Ru (0001), bare, reaction Ru(EtCp)2 → C14H17Ru* + H* (by C-H scission; Ru(EtCp)2 = bis(ethylcyclopentadienyl)ruthenium) at a full inhibitor layer of benzoic acid (bound by PhCOOH → C7H5O2* + ½ H2; 1.9 per nm²), supercell area of 1.57 nm² by r²SCAN+rVV10 (remark: the inhibitors move aside, over an unknown barrier) -> reacting C-H distance at the transition state 1.61 Å, reacting H-Ru distance at the transition state 1.68 Å, reacting C-Ru distance at the transition state 2.22 Å